Calculations on orthorhombic NiNbTa (space group Cmmm) with rVV10 yield a mean atomic volume of 16.1 Å³/atom. Calculations on RhPd (space group P-6m2) with DFT-LDA yield an electronic density of states near the Fermi level (within about 0.2 eV) of 2.000 states/eV per atom, a mean carrier speed at the Fermi energy of 2.699 10⁵ m/s, a directionally averaged bare plasma frequency of 6.439 eV, an intraband plasma frequency ω_p (E ∥ ab) of 6.386 eV, an intraband plasma energy for polarisation parallel to the c axis of 6.544 eV and a direction-averaged ρλ of 4.754 10⁻¹⁶ Ω m². With LDA+U, we obtain for tetragonal Cr3Sr2As2O2 (space group I-4m2) a magnetic moment of 0.37 μB per atom. With r2SCAN+rVV10, we obtain for tetragonal Al4NiCo (space group P4/mmm) an electronic density of states near the Fermi level (within about 0.4 eV) of 0.531 states/eV per atom. Calculations on hcp Ni (space group P63/mmc) (+4.5% shear strain between [1-100] and [11-20]) with r2SCAN meta-GGA (remark: without LO-TO splitting) yield a maximum zone-center phonon frequency (no LO-TO splitting) of 289 cm^-1. With r2SCAN+SOC, we obtain for monoclinic In2NaCsBr4 (space group P2/m) a hole eff. mass (directional harmonic avg.) of 1.064 m_0. With SCAN, we obtain for MgHfFe4 (space group F-43m) (remark: doubtful: it includes the strain energy of another functional's geometry) a formation enthalpy of -0.09 eV per atom. With r2SCAN meta-GGA, we obtain for ZnWN2 (space group P63/mmc) (-2.25% biaxial strain in the (10-10) plane) an E_strained − E_unstrained of 19.42 meV per atom and an average in-plane stress (σ_xx + σ_yy)/2 (tensile > 0) of -14.41 GPa. Calculations on B4 MgSe (+2% biaxial strain in the (0001) plane, other dimensions held) with r2SCAN+D3(BJ)-ATM yield an E_strained − E_unstrained of 7.402 meV per atom and an average in-plane stress (σ_xx + σ_yy)/2 (tensile > 0) of 2.196 GPa. With DFT (PBEsol), we obtain for tetragonal Hg4CsP2As (space group P4/mmm) (remark: without LO-TO splitting) a maximum zone-center phonon frequency (no LO-TO splitting) of 188 cm^-1. Calculations on Au2In (space group Fd-3m) with HSE06 hybrid DFT yield a minimum optical phonon frequency ω_min at the Γ point (imaginary modes negative) of -52.92 cm^-1. With HSE06 hybrid DFT, we obtain for Ni2CuSb (space group Fm-3m) an electronic density of states near the Fermi level (within about 0.2 eV) of 0.336 states/eV per atom and a mean carrier speed at the Fermi energy of 9.460 10⁵ m/s.